Computed values

DFT (LDA) predicts that a (11-20)-oriented slab of Li2TlAsI6 (approximately 11 Å thick, indexed in the ordered unit cell, with Br on the outermost I sites) (remark: doubtful: a label or description may not fit the structure that was computed) has a computed band-gap energy of 1.73 eV. TM predicts that As_Te (3-fold site) in BaYAgTe3 (Cmcm) (sublattice concentration 1/18) (remark: doubtful: it includes the strain energy of another functional's geometry) has a ΔE_sub of 1.54 eV. DFT-HSE06 predicts that a (110)-oriented surface of ZrAg2In (Fm-3m) (9.5-Å-thick slab) has a density of electronic states g(E) within roughly 0.2 eV on either side of the Fermi level of 0.525 states/eV per atom. PET-OMat-S (machine-learned potential) predicts that Cs4Co2Se3SF2 (Cm) has a bulk modulus K of 41 GPa.